DFT results

| Compound | Symmetry | Case | Method | Result | observed |
|---|---|---|---|---|---|
| EuRhGa3 | Cmcm | - | r²SCAN | density 8.07 g/cc; cohesive energy per atom 3.92 eV/atom; DOS at EF 0.75 per eV per atom | - |
| elpasolite CrNaRb2F6 | - | - | GGA-PBE | density 3.80 g/cc; E_hull (compound itself excluded from the hull) -37 meV per atom; cohesive energy per atom 4.20 eV/atom | - |
| arsenopyrite iron arsenic sulfide | - | - | GGA-PBE | density 6.24 g/cc; E_hull (compound itself excluded from the hull) -63 meV per atom; cohesive energy per atom 4.11 eV/atom | density = 6.1 g/cm³ (arsenopyrite, specific gravity) |
| Pt4KGe2 | I41/amd | - | r²SCAN | density 12.53 g/cc; E_hull (compound itself excluded from the hull) 49 meV per atom; cohesive energy per atom 4.85 eV/atom; DOS at EF 0.41 per eV per atom | - |
| TiNaF4 | P21/c | - | r2SCAN+rVV10 | density 3.14 g/cc; E_hull (compound itself excluded from the hull) -24 meV per atom; cohesive energy per atom 5.10 eV/atom | - |
| UO | R-3m | - | r²SCAN | density 14.56 g/cc; cohesive energy per atom 6.72 eV/atom; DOS at EF 0.64 per eV per atom | UO (rock salt, Fm-3m): density = 14.2 g/cm³ (from lattice constant 4.91 A) |
| CoCrB | Pnma | without spin polarization | r²SCAN | density 7.65 g/cc; cohesive energy per atom 4.98 eV/atom; DOS at EF 0.42 per eV per atom | - |
| SrAl2S4 (strontium thioaluminate) | Cccm | - | r²SCAN | density 2.70 g/cc; E_hull (compound itself excluded from the hull) 9 meV per atom; cohesive energy per atom 4.66 eV/atom | - |
| FeSO4 | Pnma | - | r2SCAN+U | density 3.53 g/cc; E_hull (compound itself excluded from the hull) -63 meV per atom | FeSO4 (phase not stated): density = 3.65 g/cm³ |
| Te (tellurium) | P-3m1 | - | r2SCAN+rVV10 | density 6.32 g/cc; cohesive energy per atom 2.42 eV/atom | Te (P3121): cohesive energy = 196.6 kJ/mol, or 2.038 eV per atom (standard enthalpy of atomization); Te (hexagonal-rhombohedral, P3121): density = 6.25 g/cm³ |
| MnMg2LiO4 | C2/c | - | GGA-PBE | density 3.87 g/cc; E_hull (compound itself excluded from the hull) 73 meV per atom; cohesive energy per atom 4.83 eV/atom | - |
| CuFeO2 (cuprous ferrite) | P41212 | - | r²SCAN | density 5.10 g/cc; E_hull (compound itself excluded from the hull) 111 meV per atom; cohesive energy per atom 4.69 eV/atom | CuFeO2 (delafossite, R-3m): density = 5.41 g/cm³ (natural mineral) |
| BeCN2 | R3m | - | r²SCAN | density 2.26 g/cc; E_hull (compound itself excluded from the hull) 63 meV per atom; cohesive energy per atom 5.72 eV/atom | - |
| ZnYAsTe | P3m1 | - | r2SCAN+rVV10 | density 5.74 g/cc; E_hull (compound itself excluded from the hull) 99 meV per atom; cohesive energy per atom 3.98 eV/atom | - |
| A15 niobium-tin | - | - | r²SCAN | density 8.85 g/cc; cohesive energy per atom 5.87 eV/atom; DOS at EF 1.38 per eV per atom | density = 8.92 g/cm³ (Cr3Si type, from X-ray cell, X-ray density) |
| Sr2CaBr6 | Pnma | - | r2SCAN+rVV10 | density 3.92 g/cc; E_hull (compound itself excluded from the hull) 15 meV per atom; cohesive energy per atom 4.02 eV/atom | - |
| LuFeNi | Imma | - | r²SCAN | density 10.52 g/cc; E_hull (compound itself excluded from the hull) 44 meV per atom; cohesive energy per atom 4.81 eV/atom; DOS at EF 0.68 per eV per atom | - |
| NaBiNi2O6 | P312 | - | r2SCAN+U | density 5.43 g/cc; E_hull (compound itself excluded from the hull) 40 meV per atom | - |
| CsI (cesium iodide) | P63/mmc | - | r²SCAN | density 2.93 g/cc; E_hull (compound itself excluded from the hull) 66 meV per atom; cohesive energy per atom 2.68 eV/atom | CsI (Pm-3m): density = 4.51 g/cm³ (298 K, unactivated); CsI (bcc, Pm-3m): cohesive energy = 2.67 eV per atom |
| Ru2Gd3Si3 | Cmcm | - | r²SCAN | density 8.01 g/cc; E_hull (compound itself excluded from the hull) 18 meV per atom; cohesive energy per atom 5.67 eV/atom; DOS at EF 0.33 per eV per atom | - |
| Y4Pt3As4 | Imm2 | - | GGA-PBE | density 8.66 g/cc; E_hull (compound itself excluded from the hull) 65 meV per atom; cohesive energy per atom 5.34 eV/atom; DOS at EF 0.24 per eV per atom | - |
| Be5Na2P4 | P-4m2 | - | r²SCAN | density 2.24 g/cc; cohesive energy per atom 3.60 eV/atom | - |
| In2Pt3Mn2 | Cmm2 | - | r²SCAN | density 12.20 g/cc; E_hull (compound itself excluded from the hull) 168 meV per atom; cohesive energy per atom 4.57 eV/atom; DOS at EF 0.39 per eV per atom | - |
| RhAuCs2I6 | Fm-3m | - | r2SCAN+rVV10 | density 6.08 g/cc; E_hull (compound itself excluded from the hull) 90 meV per atom; cohesive energy per atom 2.76 eV/atom; DOS at EF 0.24 per eV per atom | - |
| Eu2Rh3Au | R-3m | - | r²SCAN | density 11.80 g/cc; E_hull (compound itself excluded from the hull) 18 meV per atom; cohesive energy per atom 4.58 eV/atom; DOS at EF 1.37 per eV per atom | - |
| Rh7Na3B6 | F222 | - | r²SCAN | density 6.60 g/cc; cohesive energy per atom 5.26 eV/atom; DOS at EF 0.22 per eV per atom | - |
| Ru2LaP2 | I4/mmm | - | r²SCAN | density 7.53 g/cc; E_hull (compound itself excluded from the hull) -90 meV per atom; cohesive energy per atom 5.81 eV/atom; DOS at EF 0.54 per eV per atom | - |
| MgH2 (magnesium hydride) | Fd-3m | - | r²SCAN | density 1.14 g/cc; E_hull (compound itself excluded from the hull) 74 meV per atom; cohesive energy per atom 2.32 eV/atom | MgH2 (P42/mnm): density = 1.45 g/cm³, cohesive energy = 2.27 eV per atom |
| Na2ZnH4 | Cmcm | - | r²SCAN | density 2.17 g/cc; E_hull (compound itself excluded from the hull) -24 meV per atom; cohesive energy per atom 2.08 eV/atom | - |
| Ag2Li2RbBr5 | C2 | - | r²SCAN | density 4.17 g/cc; E_hull (compound itself excluded from the hull) 29 meV per atom; cohesive energy per atom 2.88 eV/atom | - |
| Cu3TaSe4 | P-43m | - | vdW-DF-cx | density 6.48 g/cc; E_hull (compound itself excluded from the hull) -50 meV per atom | - |
| LiMn2GaO6 | P31c | - | r2SCAN+U | density 5.02 g/cc | - |